First-principles data

When Co6Ni3Cu [Amm2] is calculated with r2SCAN meta-GGA, the density of states within about 0.2 eV of the Fermi level is 0.684 states/eV per atom, the spin polarisation near the Fermi level is -60.39 % and the largest spin moment on one atom is 1.982 μB.
We ran r2SCAN meta-GGA on the (10-10) surface of HfTiN2 [P-3m1] (3.6 Å film) and found that its density of states within about 0.2 eV of the Fermi level is 0.507 states/eV per atom.
We ran rev-vdW-DF2 on a free-standing 2D crystal of 1T-S₂Ta [#164] (5 ML) and found that its density of states within about 0.2 eV of the Fermi level is 0.513 states/eV per atom.
We ran optB88-vdW on the (101̄0) face of Ni₃Sc₂Zn [#194] (4.3 Å thick) and found that its density of states within about 0.2 eV of the Fermi level is 0.693 states/eV per atom.